DFT results

HSE gives rubidium silver fluoride (Rb2AgF5) (space group P4/mmm) (-1% uniaxial strain along [100]) (remark: doubtful) a calculated minimum direct band gap of 0.450 eV.
evGW0@PBEsol gives CdRb2GeTe4 (space group I-42m) a calculated minimum direct band gap of 2.150 eV.